Computed values

(100)-oriented Cd$_{2}$Cu$_{9}$Ca surface (P4/mbm, No. 127), 8.3 Å film; DFT-PBEsol; work function: 4.50 eV
Ru$_{7}$Ta$_{6}$ (R$\bar{3}$m, No. 166); WC; average DOS within approximately ±0.4 eV of the Fermi level: 1.144 states/eV per atom
Ga$_{2}$InBNP$_{3}$ (P1, No. 1); DFT-r2SCAN; average In nearest-neighbor distance: 2.204 Å
(100)-oriented VTiGe surface (P4/nmm, No. 129), 10.6 Å film; r²SCAN+rVV10; average DOS within approximately ±0.2 eV of the Fermi level: 0.837 states/eV per atom
Ba6IrO2 (C2/m), (010) surface, 8.7 Å film; DFT-PBEsol; calculated band-gap energy: 0.00 eV
(100)-oriented NiFeCaAs$_{2}$ surface (I$\bar{4}$m2, No. 119), 4.0 Å film; DFT-r2SCAN (remark: not the ground state); net magnetic moment μ: 0.44 Bohr magnetons per atom
Rh3Pt (P4/mmm), (110) surface, 5.7 Å film; DFT-PBEsol (remark: doubtful); average DOS within approximately ±0.2 eV of the Fermi level: 1.518 states/eV per atom
AlGa$_{5}$N$_{4}$P$_{2}$ (P3, No. 143), substitutional germanium impurity at the nitrogen site (GeN) (next to 1 Al and 3 Ga), 1 in 12; DFT-r2SCAN; total spin magnetic moment of the cell: 1 Bohr magnetons; maximum spin magnetic moment on a single atom: 0.191 Bohr magnetons
Mo$_{5}$W$_{5}$Ge$_{6}$ (P1, No. 1); DFT-HSE06; average DOS within approximately ±0.4 eV of the Fermi level: 0.478 states/eV per atom
Ga$_{6}$P$_{3}$AsSb$_{2}$ (P3m1, No. 156), substitutional germanium impurity at the antimony site (GeSb) (site 2 of 2), 1 in 6; DFT-r2SCAN; substitution energy: 0.13 eV
AgBaSi, slab cut parallel to the (11$\bar{2}$0) plane, about 11 Å thick (on the ordered crystal's own axes), with Zn for the outermost Ag; DFT-PBEsol; average nearest-neighbor distance ⟨d$_{NN}$⟩: 2.726 Å; thickness between the outermost atoms: 8.753 Å; nearest-neighbour distance from a substitution site to the rest of the slab: 2.341 Å
InCu$_{2}$Pd (P4/mmm, No. 123), neutral copper monovacancy (VCu), 32-atom cell; DFT-PBEsol; average DOS within approximately ±0.4 eV of the Fermi level: 0.355 states/eV per atom
(10$\bar{1}$1)-oriented Yb$_{5}$Si$_{3}$ surface (P6$_{3}$/mcm, No. 193), 11.9 Å film; DFT-PBEsol; work function: 2.82 eV
antifluorite PbMg$_{2}$, substitutional silver impurity at the magnesium site (AgMg), 1 in 16; DFT-PBEsol; average DOS within approximately ±0.4 eV of the Fermi level: 0.169 states/eV per atom
Yb$_{2}$H$_{2}$BrCl (P4mm, No. 99); DFT-PBEsol; bulk elastic modulus: 36 GPa
(110)-oriented FeMnAs surface (F$\bar{4}$3m, No. 216), 7.7 Å film; MS-PBEl (remark: doubtful); average DOS within approximately ±0.2 eV of the Fermi level: 0.513 states/eV per atom; spin polarization ratio near the Fermi energy: 77.65 %; maximum spin magnetic moment on a single atom: 3.445 Bohr magnetons